DFT (PBE) run on TiMnZnPb in Pmm2, (110) face, 9.4 Å thick (remark: doubtful: it includes the strain energy of another functional's geometry) finished: surface formation energy = 0.51 J/m^2
PET-OMAD-S (machine-learned potential) run on Ga2Al3P3As2 in Cm finished: heat of formation = -0.45 eV/atom
DFT (PBEsol) run on PtSeTe in P3m1, Se_Te⁰ defect, 27-atom host supercell (remark: doubtful) finished: mean density of states in a window of roughly ±0.4 eV centred on EF = 0.328 states/eV per atom
RPBE run on Ga3AlAs4 in P3m1, Sn substituting for Al, 1 in 4 finished: calculated largest energy gap near the Fermi level = 0.377 eV, calculated E_gap (HOMO-LUMO) = 0.000 eV [measured: Ga0.75Al0.25As (alloy, F-43m): band gap = 1.81 eV (film, 300 K, direct, reflectivity)]
DFT (PBE) run on Lu2Pd2In in P4/mbm finished: atomic volume = 21.4 Å³ per atom
rev-vdW-DF2 run on NbWSe2Te2 in P3m1, Cl substituting for Se (next to 3 Nb), 1 in 8 finished: mean density of states in a window of roughly ±0.4 eV centred on EF = 0.345 states/eV per atom
r²SCAN+D3(BJ) run on Ti2SSe3 in P3m1 finished: mean density of states in a window of roughly ±0.4 eV centred on EF = 0.212 states/eV per atom
rev-vdW-DF2 run on germanium diselenide in P-3m1, Vac_Se⁰ defect, 27-atom host supercell (remark: doubtful: the average over energy may be far from the value at the Fermi level itself, and can even change the other way) finished: mean density of states in a window of roughly ±0.4 eV centred on EF = 0.299 states/eV per atom
PET-OMat-S (machine-learned potential) run on Cd4ZnTe5 in Imm2, (100) face, 6.9 Å thick finished: surface formation energy = 0.21 J/m^2
DFT (PBE) run on Pt2Mo-type VNi2 in Immm, (010) surface, 7.1 Å film finished: nearest-neighbor distance averaged over all atoms = 2.480 Å, distance between the top and bottom atomic planes of the slab = 5.343 Å, separation of the closest pair of atoms = 2.451 Å
DFT (PBE) run on HfTiN in Pmn21, (100) surface, 6.3 Å film finished: work function Φ = 3.22 eV
DFT (PBEsol) run on TiVCo2Si2 in P21/m, (010) surface, 5.5 Å film finished: mean density of states in a window of roughly ±0.2 eV centred on EF = 1.351 states/eV per atom
DFT (r2SCAN) run on Pb3Sn2S5 in C2/m, neutral Pb-on-S antisite (site 1 of 3), 30-atom cell, from the pure elements (remark: doubtful) finished: ΔEf = 2.31 eV
DFT (r2SCAN) run on LiNiGa2 in Fm-3m, Cu_Ni defect, 1/8 substitution finished: mean density of states in a window of roughly ±0.4 eV centred on EF = 0.236 states/eV per atom
MACE-MPA-0 (machine-learned potential) run on half-Heusler TiFeSb finished: heat of formation = -0.40 eV/atom
DFT (PBEsol) run on schafarzikite-type NiSb2O4 (remark: not the ground state) finished: unit-cell parameter a = 8.235 Å, unit cell dimension c = 5.993 Å [measured: a = 8.37, c = 5.92 Å (PbPb2O4 type)]